Simulation summary

r2SCAN predicts that tetragonal La<sub>2</sub>Pd<sub>5</sub>Cu<sub>2</sub> (P4/mmm, #123) has an unscreened plasma frequency of 3.63 eV, a √⟨v_F²⟩ of 5.38 ×10⁵ m/s, a bulk resistivity × electron mean free path of 21.8 ×10⁻¹⁶ Ω m², a minimum unscreened plasma frequency of 3.51 eV, a maximum plasma frequency of 3.86 eV and a product of bulk resistivity and mean free path (ρ<sub>0λ</sub>) along the optimal axis of 18.4 ×10⁻¹⁶ Ω m².
r2SCAN predicts that tetragonal ZrRhPdAl (I-4m2, #119) has a R at λ = 450 nm of 47 %, a R at λ = 550 nm of 53 %, a R at λ = 633 nm of 51 % and a R at λ = 650 nm of 51 %.
r2SCAN predicts that orthorhombic Ca<sub>2</sub>AuAl (Amm2, #38) has an unscreened plasma frequency of 4.75 eV, a √⟨v_F²⟩ of 5.67 ×10⁵ m/s, a bulk resistivity × electron mean free path of 13.2 ×10⁻¹⁶ Ω m², a minimum unscreened plasma frequency of 3.28 eV, a maximum plasma frequency of 5.78 eV and a product of bulk resistivity and mean free path (ρ<sub>0λ</sub>) along the optimal axis of 9.61 ×10⁻¹⁶ Ω m².
r2SCAN+U gives monoclinic CaMoSbO<sub>6</sub> (C2/c, #15) an electron mass parallel to the a-axis of 1.0 mₑ and an electron mass parallel to the b-axis of 9.5 mₑ.
r2SCAN predicts that orthorhombic Sc<sub>8</sub>Ru<sub>2</sub>Ag (Imm2, #44) has a CIELAB lightness L* of 76, a CIELAB a* of 0.00, a CIE b* of 1 and a chroma in the CIE L*a*b* colour space of 1.
r2SCAN gives tetragonal Ba<sub>2</sub>Ag<sub>3</sub>ZnIn<sub>4</sub> (P-4m2, #115) an imaginary dielectric function ε<sub>2</sub> (interband only) at 0.5 eV of 65, an imaginary dielectric function ε<sub>2</sub> (interband only) at 0.75 eV of 35, an imaginary dielectric function ε<sub>2</sub> (interband only) at 1 eV of 35, an imaginary dielectric function ε<sub>2</sub> (interband only) at 1.25 eV of 27, an imaginary dielectric function ε<sub>2</sub> (interband only) at 1.5 eV of 24 and an imaginary dielectric function ε<sub>2</sub> (interband only) at 2 eV of 13.
r2SCAN+rVV10 gives cubic V<sub>4</sub>SiTe<sub>8</sub> (F-43m, #216) a calculated band gap with SOC of 0.00 eV.
r2SCAN+U predicts that monoclinic Ca<sub>2</sub>NiTa<sub>2</sub>O<sub>8</sub> (C2/c, #15) has a NN Ta–O separation of 1.86 Å, a NN Ni–O separation of 2.08 Å and a NN Ca–O separation of 2.19 Å.
r2SCAN predicts that VRuIr (Cmcm) has a g(E<sub>F</sub>) of 0.99 per eV per atom.
r2SCAN gives monoclinic Na<sub>6</sub>HCl<sub>5</sub> (C2/m, #12) a ΔH<sub>f</sub> of -1.8 eV per atom.
r2SCAN+rVV10 gives monoclinic Cs<sub>3</sub>Nd<sub>2</sub>HoTe<sub>6</sub> (C2/m, #12) a ΔH<sub>f</sub> of -1.7 eV per atom.
r2SCAN predicts that orthorhombic Ba<sub>3</sub>Zn<sub>4</sub> (Cmcm, #63) has a shortest Zn–Zn distance of 2.56 Å and a NN Ba–Zn separation of 3.34 Å.
r2SCAN+rVV10 gives triclinic C<sub>20</sub>H<sub>14</sub>O<sub>10</sub>Zn (P-1, #2) an elastic constant C<sub>24</sub> of 0.2 GPa, an elastic constant C<sub>25</sub> of -2.1 GPa, an elastic constant C<sub>26</sub> of -5.8 GPa, an elastic constant C<sub>34</sub> of 7.2 GPa, an elastic constant C<sub>35</sub> of -13.1 GPa and an elastic constant C<sub>36</sub> of -6.2 GPa.
r2SCAN gives rhombohedral Ba<sub>3</sub>Ta<sub>2</sub>O<sub>8</sub> (R-3m, #166) an average Bader volume per Ba atom of 23.9 Å3, an average Bader volume per Ta atom of 11.6 Å3 and an average Bader volume per O atom of 16.6 Å3.
r2SCAN+rVV10 gives CsScGeSe3 (P21/m) a cell volume per atom of 30 Å³/atom.
r2SCAN predicts that tetragonal Th<sub>2</sub>Cu (I4/mcm, #140) has a ρλ along the worst axis of 13.7 ×10⁻¹⁶ Ω m².
r2SCAN predicts that hexagonal BaPtCu (P-6m2, #187) has an imaginary dielectric function ε<sub>2</sub> (interband only) at 0.5 eV of 4.9, an imaginary dielectric function ε<sub>2</sub> (interband only) at 0.75 eV of 5.1, an imaginary dielectric function ε<sub>2</sub> (interband only) at 1 eV of 6.9, an imaginary dielectric function ε<sub>2</sub> (interband only) at 1.25 eV of 12, an imaginary dielectric function ε<sub>2</sub> (interband only) at 1.5 eV of 11 and an imaginary dielectric function ε<sub>2</sub> (interband only) at 2 eV of 11.
r2SCAN predicts that trigonal K<sub>3</sub>Na(SeO<sub>4</sub>)<sub>2</sub> has a basal-plane hole effective mass of 7.1 mₑ and an effective hole mass along the crystallographic c axis of 9.2 mₑ.
r2SCAN predicts that MoRh2Al8 (Immm) has an avg. Bader charge (Mo) of -2.38 e, an avg. Bader charge (Rh) of -4.16 e and an avg. Bader charge (Al) of 1.34 e.
r2SCAN+rVV10 predicts that triclinic C<sub>18</sub>H<sub>32</sub>MnN<sub>2</sub>O<sub>8</sub>P<sub>2</sub> (P-1, #2) has a conduction-band effective mass of 7.80 mₑ.
r2SCAN predicts that orthorhombic K<sub>2</sub>Ir(NH<sub>3</sub>)Cl<sub>5</sub> (Pnma, #62) has a N quadrupolar coupling magnitude of 1.03 MHz and a highest pure quadrupole resonance frequency of nitrogen of 0.793 MHz.
r2SCAN gives Fe3Sn7 (Im-3m) a compression modulus of 59 GPa.
r2SCAN predicts that monoclinic Zn<sub>3</sub>(AsO<sub>4</sub>)<sub>2</sub> (P2<sub>1</sub>/c, #14) has an elastic constant C<sub>44</sub> of 31.8 GPa, an elastic constant C<sub>55</sub> of 46.6 GPa, an elastic constant C<sub>66</sub> of 45.2 GPa, an elastic constant C<sub>15</sub> of 10.4 GPa, an elastic constant C<sub>25</sub> of 4.0 GPa and an elastic constant C<sub>35</sub> of 2.0 GPa.
r2SCAN+rVV10 predicts that Cs2RbInCl4 (P2/m) has a cell volume per atom of 37 Å³/atom.